First-principles data

| crystal | case | theory | remark | log10 of the uptake rate on Mo(110) over that on TiO2 (250 °C) |
|---|---|---|---|---|
| clean molybdenum (110) versus OH-terminated amorphous TiO2 (4.1 OH/nm²) | initial uptake of MoCl5 after the inhibitor pyridine (100 Pa; a layer with a one-molecule gap in each cell wherever it stays), under 10 Pa of precursor | transition-state theory on rev-vdW-DF2//r2SCAN+rVV10 (no better than guessing on published processes) | this method missed its lab check on sticking probabilities; first steps on ideal surfaces, not a film's selectivity; one patch of a glass that a learned potential made; this approach missed its lab check on selectivity; uptake on Mo(110) may be too high | 0.3 |